crystal	symmetry	system	theory	result
TiGe2O6	P-31m	on the lattice of ZrGe2O6	DFT (PBEsol)	lowest q = 0 optical phonon frequency ν_opt (minus sign if imaginary) -142.9 cm⁻¹; mean clamped-ion dielectric constant 6.409; orientationally averaged refractive index in the long-wavelength limit 2.531; birefringence Δn (ne − no) 0.233
Hf2Pt2ZnHg	C2/m	+1.6% biaxial strain in the (001) plane	DFT (PBEsol)	lowest q = 0 optical phonon frequency ν_opt (minus sign if imaginary) 49.52 cm⁻¹
β-cristobalite SiO2	I-42d	+4.5% biaxial strain in the (110) plane, other dimensions held	MACE-MPA-0 (machine-learned potential)	lowest q = 0 optical phonon frequency ν_opt (minus sign if imaginary) 65.51 cm⁻¹
TiPtS4	P-3m1	-	HSE06+D3(BJ)	lowest q = 0 optical phonon frequency ν_opt (minus sign if imaginary) 46.68 cm⁻¹
MoRu	P-6m2	-	DFT (PBEsol)	lowest q = 0 optical phonon frequency ν_opt (minus sign if imaginary) 139.9 cm⁻¹; ρph(300 K) in the ab plane 15.10 μΩ-cm; phonon-limited electrical resistivity ρc at 300 K 16.85 μΩ-cm; electron-phonon mass enhancement parameter λ 0.714; mean free path of electrons at 300 K 4.417 nm
KAlSi	P6_3/mmc	-	DFT (r2SCAN)	lowest q = 0 optical phonon frequency ν_opt (minus sign if imaginary) 66.96 cm⁻¹; average κL at 300 K 9.075 W/(m K); phonon thermal conductivity perpendicular to the c-axis at 300 K 12.23 W/(m K); orientation-averaged phonon thermal conductivity at 300 K for isotopically pure material 9.246 W/(m K)
ilmenite LiNbO3	-	-	hybrid DFT (HSE06)	lowest q = 0 optical phonon frequency ν_opt (minus sign if imaginary) 170.6 cm⁻¹
InGaZnO4	R3m	-	DFT (PBEsol)	lowest q = 0 optical phonon frequency ν_opt (minus sign if imaginary) 86.69 cm⁻¹; average κL at 300 K 20.73 W/(m K); phonon thermal conductivity perpendicular to the c-axis at 300 K 22.89 W/(m K); c-axis κ_lat at 300 K 16.41 W/(m K); orientation-averaged phonon thermal conductivity at 300 K for isotopically pure material 21.14 W/(m K)